| Crystal | System | Method | Remark | Result |
|---|---|---|---|---|
| [Ni(C7H5N2)(H2O)5]+ in water | octahedral, triplet, ligand bound by 1 ring N; ligand, in any protonation state: benzimidazole | ωB97M-V/SMD//B3LYP-D4 with no outer waters | - | net atomic charge of nickel from intrinsic atomic orbitals 1.38 e; intrinsic atomic orbital charge on the benzimidazole ligand -0.82 e; average intrinsic atomic orbital (IAO) charge per coordinated water molecule 0.09 e; maximum hydrogen IAO charge 0.432 e; spin density condensed to the nickel atom 1.77 |
| [Ni(C2H3O2)(OH)(H2O)4](aq) | octahedral, triplet, ligand bound by 1 carboxyl O; ligand, in any protonation state: acetate | ωB97M-V/SMD//B3LYP-D4 with no outer waters | - | net atomic charge of nickel from intrinsic atomic orbitals 1.38 e; intrinsic atomic orbital charge on the acetate ligand -0.77 e; intrinsic atomic orbital (IAO) charge of the hydroxo ligand -0.81 e; average intrinsic atomic orbital (IAO) charge per coordinated water molecule 0.05 e; maximum hydrogen IAO charge 0.428 e; spin density condensed to the nickel atom 1.77 |
| [Ni(OH)3(H2O)3](aq) | octahedral, S = 1/2 | ωB97M-V/SMD//B3LYP-D4 with no outer waters | - | net atomic charge of nickel from intrinsic atomic orbitals 1.55 e; average intrinsic atomic orbital (IAO) charge per coordinated water molecule 0.10 e; ⟨q_IAO⟩ of the OH ligands -0.61 e; maximum hydrogen IAO charge 0.437 e; spin density condensed to the nickel atom 1.02 |
| [Ni(C2H2N3)(H2O)5]+ in water | octahedral, triplet, ligand bound by 1 ring N; ligand, in any protonation state: 1,2,3-triazole | ωB97M-V/SMD//B3LYP-D4 with no outer waters | - | net atomic charge of nickel from intrinsic atomic orbitals 1.38 e; intrinsic atomic orbital charge on the 1,2,3-triazole ligand -0.73 e; average intrinsic atomic orbital (IAO) charge per coordinated water molecule 0.07 e; maximum hydrogen IAO charge 0.435 e; spin density condensed to the nickel atom 1.76 |
| [Ni(C3H2O4)(H2O)4](aq) | octahedral, triplet, ligand bound by 2 carboxyl O; ligand, in any protonation state: malonate | ωB97M-V/SMD//B3LYP-D4 with no outer waters | - | net atomic charge of nickel from intrinsic atomic orbitals 1.39 e; intrinsic atomic orbital charge on the malonate ligand -1.73 e; average intrinsic atomic orbital (IAO) charge per coordinated water molecule 0.08 e; maximum hydrogen IAO charge 0.432 e; spin density condensed to the nickel atom 1.77 |
| [Ni(NH3)2(OH)(H2O)3]+ in water | octahedral, S = 1 | ωB97M-V/SMD//B3LYP-D4 with no outer waters | - | net atomic charge of nickel from intrinsic atomic orbitals 1.35 e; average IAO charge per NH3 ligand 0.13 e; average intrinsic atomic orbital (IAO) charge per coordinated water molecule 0.04 e; intrinsic atomic orbital (IAO) charge of the hydroxo ligand -0.75 e; maximum hydrogen IAO charge 0.429 e; spin density condensed to the nickel atom 1.75 |
| [Ni(C2F3O2)(H2O)5]+ in water | octahedral, triplet, ligand bound by 1 carboxyl O; ligand, in any protonation state: trifluoroacetate | ωB97M-V/SMD//B3LYP-D4 with no outer waters | - | net atomic charge of nickel from intrinsic atomic orbitals 1.40 e; intrinsic atomic orbital charge on the trifluoroacetate ligand -0.80 e; average intrinsic atomic orbital (IAO) charge per coordinated water molecule 0.08 e; maximum hydrogen IAO charge 0.435 e; spin density condensed to the nickel atom 1.78 |
| [Ni(NO3)(H2O)5]+ in water | octahedral, triplet, ligand bound by 1 O; ligand, in any protonation state: nitrate | ωB97M-V/SMD//B3LYP-D4 with no outer waters | - | net atomic charge of nickel from intrinsic atomic orbitals 1.41 e; partial charge of the coordinated NO3 group in the intrinsic atomic orbital basis -0.84 e; average intrinsic atomic orbital (IAO) charge per coordinated water molecule 0.09 e; maximum hydrogen IAO charge 0.436 e; spin density condensed to the nickel atom 1.78 |
| [Ni(CH3O3S)(H2O)5]+ in water | octahedral, triplet, ligand bound by 1 sulfuryl O; ligand, in any protonation state: methanesulfonate | ωB97M-V/SMD//B3LYP-D4 with no outer waters | - | net atomic charge of nickel from intrinsic atomic orbitals 1.40 e; intrinsic atomic orbital charge on the methanesulfonate ligand -0.77 e; average intrinsic atomic orbital (IAO) charge per coordinated water molecule 0.07 e; maximum hydrogen IAO charge 0.436 e; spin density condensed to the nickel atom 1.78 |
| [NiCl3(H2O)3](aq) | octahedral, S = 1/2 | ωB97M-V/SMD//B3LYP-D4 with no outer waters | spin-contaminated | net atomic charge of nickel from intrinsic atomic orbitals 1.33 e; IAO atomic charge averaged over the Cl ligands -0.55 e; average intrinsic atomic orbital (IAO) charge per coordinated water molecule 0.10 e; maximum hydrogen IAO charge 0.439 e; spin density condensed to the nickel atom 1.21 |
| [Ni(CHN4)(H2O)5]+ in water | octahedral, triplet, ligand bound by 1 ring N; ligand, in any protonation state: tetrazolate | ωB97M-V/SMD//B3LYP-D4 with no outer waters | - | net atomic charge of nickel from intrinsic atomic orbitals 1.39 e; intrinsic atomic orbital charge on the tetrazolate ligand -0.78 e; average intrinsic atomic orbital (IAO) charge per coordinated water molecule 0.08 e; maximum hydrogen IAO charge 0.435 e; spin density condensed to the nickel atom 1.76 |
| [Ni(H2PO4)(H2O)5]+ in water | octahedral, triplet, ligand bound by 1 phosphoryl O, protonated at phosphoryl O ×2; ligand, in any protonation state: phosphate | ωB97M-V/SMD//B3LYP-D4 with no outer waters | - | net atomic charge of nickel from intrinsic atomic orbitals 1.40 e; partial charge of the coordinated H2PO4 group in the intrinsic atomic orbital basis -0.77 e; average intrinsic atomic orbital (IAO) charge per coordinated water molecule 0.07 e; maximum hydrogen IAO charge 0.438 e; spin density condensed to the nickel atom 1.78 |
| [NiI(H2O)5]+ in water | octahedral, S = 1 | ωB97M-V/SMD//B3LYP-D4 with no outer waters | - | net atomic charge of nickel from intrinsic atomic orbitals 1.33 e; intrinsic atomic orbital (IAO) partial charge of the I ligand -0.77 e; average intrinsic atomic orbital (IAO) charge per coordinated water molecule 0.09 e; maximum hydrogen IAO charge 0.435 e; spin density condensed to the nickel atom 1.76 |
| [Ni(CHO2)(H2O)5]+ in water | octahedral, triplet, ligand bound by 1 carboxyl O; ligand, in any protonation state: formate | ωB97M-V/SMD//B3LYP-D4 with no outer waters | - | net atomic charge of nickel from intrinsic atomic orbitals 1.39 e; partial charge of the coordinated CHO2 group in the intrinsic atomic orbital basis -0.75 e; average intrinsic atomic orbital (IAO) charge per coordinated water molecule 0.07 e; maximum hydrogen IAO charge 0.434 e; spin density condensed to the nickel atom 1.78 |